Computed values

At the PBE level, MgO (magnesium monoxide) ((111) plane strained biaxially by +2.4%, remaining dimensions unchanged) shows a total energy per atom referenced to zero strain of 12.46 meV per atom and a direction-averaged in-plane stress σip (positive for tension) of 8.612 GPa.
At the PBE level, tetragonal ordered In0.5Ga0.5N in P-4m2 ((001) in-plane biaxial strain of -2%) shows a total energy per atom referenced to zero strain of 6.660 meV per atom and a direction-averaged in-plane stress σip (positive for tension) of -3.911 GPa.